Computed values

Formula, Symmetry, System, Theory, Remark, Average outward displacement of the defect's nearest neighbors [Å], Maximum atomic displacement in the host lattice [Å]
Cd2HgZnS4, Pmm2, "neutral Cd vacancy, 32-atom cell", r2SCAN, -, -0.146, 0.207
Ca2RuAgO6, R3, "neutral Ru vacancy, 40-atom cell", r2SCAN, -, 0.119, 1.113
tetragonal FeNi12Pt3, "I4/mmm, tetragonal", "neutral vacant Pt site (site 2 of 2), 32-atom cell", r2SCAN, -, -0.056, 0.070
hexagonal ordered W0.25Mo0.75Ru3, "P-6m2, hexagonal", "neutral Mo-on-Ru antisite defect (next to 3 Mo, 8 Ru and 1 W), 48-atom cell", r2SCAN, -, 0.022, 0.109
K2LiSb, Cmcm, "neutral Li vacancy, 32-atom cell", r2SCAN, -, 0.191, 0.196
monoclinic ordered PbS0.5Se0.25Te0.25, "C2, monoclinic", "neutral S-on-Se antisite defect, 32-atom cell", r2SCAN, -, -0.055, 0.097
VMnIrNi, Pmmm, "neutral Mn-on-Ir antisite, 32-atom cell", r2SCAN, doubtful, 0.014, 0.038
monoclinic N6NbTi3Zr2, "Pm, monoclinic", "neutral vacant Zr site (site 2 of 2), 24-atom cell", r2SCAN, -, 0.068, 0.153
triclinic CdHgS3Zn, "P1, triclinic", "neutral Hg-on-S antisite defect (site 1 of 4), 24-atom cell", rev-vdW-DF2, -, 0.211, 0.401
CdSiAsP, I212121, "neutral P vacancy, 32-atom cell", r2SCAN, -, -0.310, 0.644
SnSi5, P1, "neutral Si vacancy (site 6 of 10), 36-atom cell", r2SCAN, -, -0.596, 2.215
AuCu3-type Tl3Y, "Pm-3m, cubic", "neutral Y-on-Tl antisite defect, 32-atom cell", r2SCAN, -, 0.008, 0.182
tetragonal MnPd4Ti3, "P4/mmm, tetragonal", "neutral vacant Ti site (8-fold site), 32-atom cell", PBEsol, -, -0.106, 0.132
monoclinic ordered In0.625Ga0.375Te0.5Se0.5, "Cm, monoclinic", "neutral vacant Se site (site 1 of 4), 48-atom cell", r2SCAN+D3(BJ), -, -0.110, 0.747
orthorhombic Ag3Au5In6Sn2, "Pmm2, orthorhombic", "neutral In-on-Ag antisite defect (site 3 of 3), 32-atom cell", r2SCAN, -, 0.079, 0.197
PbCd3SSe3, Pmm2, "neutral Pb-on-S antisite, 32-atom cell", r2SCAN, -, 0.179, 1.346